First-principles data

TiAl2 (I41/amd); DFT (PBE); density of electronic states g(E) within roughly 0.4 eV on either side of the Fermi level 0.449 states/eV per atom
SnZnSeTe (R3m), Bi_Sn defect, 1 in 7; DFT (PBEsol); density of electronic states g(E) within roughly 0.4 eV on either side of the Fermi level 0.264 states/eV per atom
MoVS4 (P-6m2), Bi_V defect, 1 in 4; PBE+D3(BJ); density of electronic states g(E) within roughly 0.4 eV on either side of the Fermi level 0.349 states/eV per atom; net spin magnetisation per cell 0.001 Bohr magnetons; maximum site-projected spin moment 0.001 Bohr magnetons
GaAlPSb (R3m); TPSS; density of electronic states g(E) within roughly 0.4 eV on either side of the Fermi level 0.078 states/eV per atom
NbW3S4Se4 (P3m1), V_W^{0} defect (site 2 of 3), 36-atom cell; GFN1-xTB (tight binding); density of electronic states g(E) within roughly 0.4 eV on either side of the Fermi level 0.464 states/eV per atom
rutile RuO2, V_Ru^{0} defect, 24-atom cell; PW91; density of electronic states g(E) within roughly 0.4 eV on either side of the Fermi level 0.542 states/eV per atom
Ru2PSb (Pmn21); DFT (PBEsol); density of electronic states g(E) within roughly 0.4 eV on either side of the Fermi level 0.593 states/eV per atom
Sc2Pd3Al3 (P-4m2), Al_Pd^{0} defect (next to 6 Al, 2 Pd and 4 Sc), 32-atom cell; DFT (r2SCAN); density of electronic states g(E) within roughly 0.4 eV on either side of the Fermi level 0.616 states/eV per atom
Hf3ZrN4 (P4/mmm), V_N^{0} defect (next to 2 Hf and 4 Zr), 32-atom cell; DFT (PBEsol); density of electronic states g(E) within roughly 0.4 eV on either side of the Fermi level 0.302 states/eV per atom
Fe2Co3Ni3 (Pmmm); DFT-LDA; density of electronic states g(E) within roughly 0.4 eV on either side of the Fermi level 1.006 states/eV per atom; spin polarization near the Fermi level -23.04 %; maximum site-projected spin moment 2.475 Bohr magnetons
CsSi (Cmcm), neutral Cs vacancy, 36-atom cell; optB88-vdW (remark: doubtful); density of electronic states g(E) within roughly 0.4 eV on either side of the Fermi level 0.513 states/eV per atom
BaSr3Cu2O6 (C2); WC; density of electronic states g(E) within roughly 0.4 eV on either side of the Fermi level 0.134 states/eV per atom
α-SnO (P4/nmm); SCAN; density of electronic states g(E) within roughly 0.4 eV on either side of the Fermi level 0.033 states/eV per atom
C40 NbSi2 (P6222); DFT-LDA; density of electronic states g(E) within roughly 0.4 eV on either side of the Fermi level 0.320 states/eV per atom
Ti2MoReS8 (Pmm2); revPBE; density of electronic states g(E) within roughly 0.4 eV on either side of the Fermi level 0.428 states/eV per atom
ZrNb5CN5 (P3m1); MS2; density of electronic states g(E) within roughly 0.4 eV on either side of the Fermi level 0.275 states/eV per atom